Calculated properties

When monoclinic CoRu in Cm is calculated with PBE (remark: doubtful: it includes the strain energy of another functional's geometry), the formation energy from the elements is 0.2 eV per atom.

When rhombohedral ordered Cd0.5Zn0.5SiO3 in R3 is calculated with PBE (remark: doubtful: it includes the strain energy of another functional's geometry), the formation energy from the elements is -2.0 eV per atom.

When tetragonal MnSr2S4 in I4/mmm is calculated with PBEsol, the formation energy from the elements is -1.4 eV per atom.

When Ti3Co3Ge2Si in P-62m is calculated with PET-OMat-S (machine-learned potential), the formation energy from the elements is -0.7 eV per atom.

When perovskite MgKF3 is calculated with LDA, the formation energy from the elements is -3.8 eV per atom.

When rhombohedral ReTaS2Se2 in R3m is calculated with MACE-MPA-0 (machine-learned potential) (remark: doubtful: it includes the strain energy of another functional's geometry), the formation energy from the elements is -0.5 eV per atom.

When KScHf2O6 in Amm2 is calculated with MACE-MPA-0 (machine-learned potential), the formation energy from the elements is -3.3 eV per atom.

We ran LDA on MoC in P63/mmc (remark: doubtful: it includes the strain energy of another functional's geometry) and found that its formation energy from the elements is 0.0 eV per atom. In the lab, MoC (phase not stated) shows a formation enthalpy of -28.5 kJ/mol (298.15 K).

We ran PBEsol on trigonal ordered Ge0.75Si0.25 in P3m1 and found that its formation energy from the elements is 0.0 eV per atom.

When Al3NP2 in P3m1 is calculated with WC (remark: doubtful: it includes the strain energy of another functional's geometry), the formation energy from the elements is -0.6 eV per atom.

We ran LDA on tetragonal ordered PbS0.5Se0.5 in P4mm (remark: doubtful: it includes the strain energy of another functional's geometry) and found that its formation energy from the elements is -0.5 eV per atom.

When B3 AlSb is calculated with PBEsol, the formation energy from the elements is -0.1 eV per atom. Experimentally, it has a formation enthalpy of -12.034 kcal/mol (298 K).

When MoTaC2 in P-3m1 is calculated with PBEsol, the formation energy from the elements is -0.1 eV per atom.

When juangodoyite (CuNa2C2O6) is calculated with PBEsol (remark: doubtful: it includes the strain energy of another functional's geometry), the formation energy from the elements is -1.5 eV per atom.

We ran SCAN on monoclinic ordered Sn0.5Ge0.5Te in P21/m (remark: doubtful: it includes the strain energy of another functional's geometry) and found that its formation energy from the elements is -0.1 eV per atom.

We ran PBE on orthorhombic SnGe2O6 in C222 (remark: doubtful: it includes the strain energy of another functional's geometry) and found that its formation energy from the elements is -1.4 eV per atom.

We ran PBE on AlNbCSi in R3m and found that its formation energy from the elements is -0.2 eV per atom.

When orthorhombic MoHfSi4 in Cmme is calculated with r²SCAN, the formation energy from the elements is -0.3 eV per atom.

When CsKAgScCl6 in P4/nmm is calculated with PBE (remark: doubtful: it includes the strain energy of another functional's geometry), the formation energy from the elements is -1.9 eV per atom.

We ran PBE on cubic V4Mn3MgO12 in Im-3 and found that its formation energy from the elements is -2.1 eV per atom.

We ran SevenNet-l3i5+D3(BJ) (machine-learned potential) on orthorhombic ordered Mg0.75Zn0.25F2 in Pmmm and found that its formation energy from the elements is -3.3 eV per atom.

When PbHgSSe in R3m is calculated with PBEsol, the formation energy from the elements is -0.2 eV per atom.

When Mg2PbZnTe4 in R3m is calculated with r²SCAN (remark: doubtful: it includes the strain energy of another functional's geometry), the formation energy from the elements is -0.7 eV per atom.

We ran optB86b-vdW on monoclinic W4As3Te2I3 in Pm (remark: doubtful: it includes the strain energy of another functional's geometry) and found that its formation energy from the elements is 0.1 eV per atom.